DFT results

formula, symmetry, case, theory, remark, result
CaZn2Si2, I4/mmm, "(100) surface, 8.3 Å film", vdW-DF3-opt2, doubtful: it includes the strain energy of another functional's geometry, surface formation energy 0.99 J/m^2
Ca₂MgAu₄Ga₃, "P-4m2, #115", "neutral gold vacancy (site 3 of 3), 30-atom cell, from the pure elements", r2SCAN+SOC, doubtful: it includes the strain energy of another functional's geometry, formation energy 1.79 eV
NaH₂S₂O₄, "C2, #5", "selenium substituting for oxygen (site 3 of 4), 12.5% Se", HSE06, -, theoretical largest E_g near the Fermi energy 4.099 eV; theoretical energy gap between occupied and unoccupied states 4.099 eV
Zn₈S₇Se, "P-4m2, #115", -, HISS, -, theoretical largest E_g near the Fermi energy 3.641 eV; theoretical energy gap between occupied and unoccupied states 3.641 eV
Cs₂NaYCl₆, "Fm-3m, #225", -, HSE06, -, theoretical largest E_g near the Fermi energy 6.553 eV; theoretical energy gap between occupied and unoccupied states 6.553 eV
AlGaBi₂O₈, "Immm, #71", -, vdW-DF3-opt2, -, mean atomic volume 11.8 Å^3/atom
La₅As₄Bi(1 1 0) surface, "I4/mmm, #139", 12.4 Å film, rev-vdW-DF2, -, "near-Fermi-level density of states (DOS, window half-width ≈ 0.2 eV) 0.100 states/eV per atom"
Hf₂ZrNbN₄(11-20) surface, "R-3m, #166", 7.9 Å film, PBEsol+DMFT, -, largest local d moment surviving at long times in the paramagnet 0.205 μ_B; largest instantaneous d-shell moment m_inst 1.663 μ_B; effective mass enhancement 1.058